Crystal, Space group, Functional, net magnetization [μ_B/atom]
Sc₆RhSn₂, P6̄2m, DFT (r2SCAN), 0.33
RbNiCoCl6, P312, r²SCAN+U+rVV10, 0.22
Ti₂Ta₂Zn, Fmmm, DFT (r2SCAN), 0.00
WMo₄Cr, P4/mmm, DFT (r2SCAN), 0.05
Ba₁₁Bi₁₀, I4/mmm, r²SCAN+rVV10, 0.07
Sr₂OsO₅(OH), P1, DFT (r2SCAN), 0.00
Sr₂NiO₃F, I4mm, r²SCAN+U, 0.14
Ca2YWO6, C2/m, r²SCAN+U, 0.00
ZrCoAs, Pnma, DFT (r2SCAN), 0.00
MgZrCu, I4mm, DFT (r2SCAN), 0.27
Gd(C₂O₄)Cl·3H₂O, P2₁/c, r²SCAN+rVV10, 0.41
Sc₅Tc₂O₁₂, C2/m, DFT (r2SCAN), 0.05
Ca₂YbReO₆, P2₁/c, DFT (r2SCAN), 0.10
TlAmMo₂O₈, P4/nnc, DFT (r2SCAN), 0.50
Ca₂N₂Se, P1̄, DFT (r2SCAN), 0.00
YbPtSb, F-43m, DFT (r2SCAN), 0.00
Ba2YIrO6, Fm-3m, DFT (r2SCAN), 0.20
NaCuTiTeSe₂, P2₁/m, DFT (r2SCAN), 0.00
Mn₄Pd₅Zn, P4/mmm, DFT (r2SCAN), 0.00
ZrMn₂Al₁₀, Cmcm, DFT (r2SCAN), 0.00
Mg₃MnI₈, R3̄m, r²SCAN+U+rVV10, 0.00
C₆H₈N₂NiO₄S, Cmcm, r²SCAN+rVV10, 0.00
MnCoP₂, P2₁/m, DFT (r2SCAN), 0.00
Tl₂USb₂S₆, P1̄, r²SCAN+rVV10, 0.00
Ti₆Ir₅Pt, C2/m, DFT (r2SCAN), 0.00
Co₄Ni₇Cu, P3̄m1, DFT (r2SCAN), 1.03
C10H14Cu2N4O8, P-1, r²SCAN+rVV10, 0.01
BaV₂SbO₈, P3̄, r²SCAN+U, 0.07
TiMn₂Ga₄, I4/mmm, DFT (r2SCAN), 0.71
Pu₄PCl₅, C2/m, r²SCAN+rVV10, 0.00
CeYN₂, R3̄m, DFT (r2SCAN), 0.00
VFe2Pt6, Fmmm, DFT (r2SCAN), 0.66